PBEsol predicts that BiSb (#194) (remark: doubtful) has a density of states within about 0.2 eV of the Fermi level of 0.439 states/eV per atom. PBEsol predicts that MnRu4 (#166) has a density of states within about 0.2 eV of the Fermi level of 1.201 states/eV per atom.